{"compound": "freestanding (100)-oriented HfO2 thin film 6 cation layers thick, cut from the ferroelectric orthorhombic Pca2_1 phase", "system": "polar axis ∥ c, surface O-to-F exchange (2 F per O) at a coverage of 1 exchanged O per 25 Å² on each face", "method": "r²SCAN+rVV10", "remark": "not checked against measurements", "effective coordination number (ECoN) of cation layer 1, counted from the surface (average of the two surfaces)": 6.1, "effective coordination number (ECoN) of cation layer 2, counted from the surface (average of the two surfaces)": 6.6, "effective coordination number (ECoN) of cation layer 3, counted from the surface (average of the two surfaces)": 6.8}
{"compound": "reaction Ru(C6H6)(chd)(g) + SiH3CH3(g) → RuSi(s) + 13/6 C6H6(g) + 7/2 H2(g)", "system": "chd: 1,3-cyclohexadiene", "method": "ωB97M-V with measured sublimation enthalpies and rev-vdW-DF2's formation energy of the solid", "remark": "this method missed its lab check", "enthalpy change of the reaction at 298 K [eV]": -2.00}
{"compound": "the gas-phase dissociative electron attachment e⁻ + SiF2(OMe) → SiF(OMe) + F⁻", "method": "CCSD(T)//ωB97X-D3(BJ)", "remark": "not checked against measurements", "thermochemical onset at 0 K [eV]": 1.14}
{"compound": "diamond (C)", "system": "S in an interstitial position (S_{i}), in the energetically most favorable arrangement on its migration route", "method": "DFT-PBEsol", "remark": "the same calculation in r2SCAN missed its lab check", "relaxation volume ΔV_rel of the 0 charge state [Å3]": 16.9}
{"compound": "rutile TiO2 with 2 Ga for Ti and 1 O vacancy in 8 formula units", "system": "lowest arrangement found, (110) film at -2% biaxial strain, space group Cm, the ideal rutile cell's axes a ≤ b", "method": "r²SCAN+rVV10", "remark": "not checked against measurements; for one orientation of the dopants; undoped rutile TiO2 comes out much too soft; includes local shifts around the defects", "average polar displacement of Ti along a [angstrom]": 0.069, "b component of the average Ti polar displacement [angstrom]": 0.069, "average Ti polar off-centering along c [angstrom]": 0.072, "ionic dipole moment per unit volume from formal charges [μC/cm²]": 14.3}
{"compound": "gas-phase reaction Ru(CO)4(NCMe) → Ru(CO)3(NCMe) + CO", "system": "NCMe: acetonitrile", "method": "ωB97M-V//PBE0-D3(BJ)", "remark": "this method missed its lab check", "bond dissociation enthalpy at 298 K [kJ mol⁻¹]": 107.1, "Gibbs free energy change of the reaction at 298 K and 1 bar [kJ mol⁻¹]": 58, "Gibbs free energy change of the reaction at 500 K and 1 bar [kJ mol⁻¹]": 24, "Gibbs free energy change of the reaction at 700 K and 1 bar [kJ mol⁻¹]": -10}
{"compound": "the gas-phase dissociative electron attachment e⁻ + SiCl2(SH) → SiCl2⁻ + SH", "method": "PBE0-D3(BJ)//ωB97X-D3(BJ)", "remark": "not checked against measurements", "thermochemical onset at 0 K [eV]": 0.89}
{"compound": "(2×1) Si(100) with one fluorine atom chemisorbed on each atom of the surface dimers", "system": "etch step (*O)2(*SiF)SiF + F2(g) → (*O)2SiF2 + *SiF2 (F2 breaking the Si-Si dimer bond; O inserted in two of its back bonds), 1.18 nm² surface cell", "method": "r²SCAN+rVV10", "zero-point term in the energy of reaction, referenced to the separated reactants [eV]": 0.10}
{"compound": "a-SiO2 with CH3 bonded to surface Si at 4.1 groups/nm²", "system": "C atom (bonded to 3 H and N; one of 2 alike) of intact adsorbed 1,3-dimethylimidazol-2-ylidene, adsorbed at an areal density of 0.69/nm²", "method": "HSE06 ΔSCF on r²SCAN+rVV10 geometries", "remark": "its lab check passed, but had no case like this; one small patch, and a learned potential made the glass", "C 1s binding energy (referenced to the vacuum level of the adsorbate-free surface, calibrated to one measured line) [eV]": 291.32}
{"compound": "dissociation of adsorbed SiI2N(CH3)2 into adsorbed N(CH3)2 and SiI2 on Si-terminated hexagonal MoSi2(10-11)", "method": "r²SCAN+rVV10//rev-vdW-DF2", "remark": "the same calculation in rev-vdW-DF2 missed its lab check; the barrier may be too low, as DFT didn't follow the whole path", "ETS − EIS, with the adsorbed reactant as initial state [eV]": 0.42}
{"compound": "A-type La2O3", "system": "O vacancy paired with a substitutional C impurity at the O site (VO–CO), in the energetically most favorable arrangement on its migration route", "method": "DFT-PBEsol", "remark": "a rival form or path lies close; not checked against measurements", "relaxation volume ΔV_rel of the 0 charge state [Å3]": 9.1}
{"compound": "H⁺ loss from the rearranged gas-phase RuO2H2⁺ ion to give RuO2H", "method": "ωB97M-V//ωB97X-D3(BJ)", "remark": "not checked against measurements", "0 K dissociation energy [eV]": 6.22}